Calculated properties

Compound & System & Theory & Remark & Result \\
\hline
thermal ALD of Mo on Mo(110) from MoO2F2, then Zn(C2H5)2 & doses: 10 Pa for 2 s then 100 Pa for 10 s, with 5 s purges & a mean-field microkinetic model on RPBE//rev-vdW-DF2 (worse than guessing on published processes) & this model missed its lab check; saturation is unsure, as dense layers rebuild the surface; no growth of Mo, with solid C favoured; that may be false, as this functional puts deposition too far uphill; not yet steady & net Mo loading per cycle at T = 400 °C 0.017 atoms/nm² \\
thermal ALD of Mo3Si on Si-terminated Mo3Si(110) from MoH2Cp2, then Si2H6 & doses: 10 Pa for 2 s then 100 Pa for 10 s, with 5 s purges & a mean-field microkinetic model on optB88-vdW//rev-vdW-DF2 (worse than guessing on published processes) & this model missed its lab check; growth from the precursor alone may be false; the model has no sink for the precursor's carbon, so any that stays limits growth; no growth of Mo3Si, with solid SiC favoured; that may be false, as this functional puts deposition too far uphill & net Mo loading per cycle at T = 100 °C 0.00 atoms/nm²; net Si loading per cycle at T = 100 °C 0.00 atoms/nm²; net Mo loading per cycle at T = 200 °C 0.00 atoms/nm²; net Si loading per cycle at T = 200 °C 0.00 atoms/nm²; net Mo loading per cycle at T = 300 °C 0.00 atoms/nm²; net Si loading per cycle at T = 300 °C 0.00 atoms/nm² \\
three-step thermal ALD of MoSi$_2$ with MoO$_2$Br$_2$, SiCl$_4$ and H$_2$ pulses, in that order, on Si-terminated tetragonal MoSi$_2$(112) & doses: 10 Pa for 2 s then 100 Pa for 10 s then 100 Pa for 10 s, with 5 s purges & a mean-field microkinetic model on RPBE//rev-vdW-DF2 (worse than guessing on published processes) & this model missed its lab check; some by-products' volatility is assumed; saturation is unsure, as dense layers rebuild the surface; no growth of MoSi2, with solid SiO2 favoured; that may be false, as this functional puts deposition too far uphill & net Mo loading per cycle at T = 200 °C 0.00 atoms/nm²; net Si loading per cycle at T = 200 °C 0.00 atoms/nm²; net Mo loading per cycle at T = 300 °C 0.00 atoms/nm²; net Si loading per cycle at T = 300 °C 0.00 atoms/nm² \\